The band of the bend of OH bonded to Si (mixed with the motion of the slab's own bonds; the 2nd highest in wavenumber of 3 such; one mode per cell) at the reacting site after the step O-H* + O-MoCl4* → (O)2MoCl3* + HCl (earlier: MoCl5 binds at O-H and loses Cl as HCl) on amorphous SiO2 with 4.1 OH per nm² (1.5 nm² cell) was studied in DFT-PBEsol (remark: not checked against measurements; one small patch, and a learned potential made the glass; another conformer than in r2SCAN+rVV10; the product may have lower forms), where its IR intensity per cell from the dynamic dipole normal to the surface equals 18 km/mol.